Crystal	Space group	Case	Functional	Result	experiment
trigonal SrMn₂SbBi	P3m1, trigonal	-	optB88-vdW	computed energy gap 0.00 eV	-
orthorhombic SnSi₇	Amm2, orthorhombic	-	r2SCAN meta-GGA	computed Eg^dir 0.521 eV	-
PbBi2Te4	-	sheet	WC	computed energy gap 0.99 eV	-
zinc-blende ZnS	F-43m	-	DFT (PBE)	average ε∞ 5.937	electronic permittivity 5.14 (zincblende)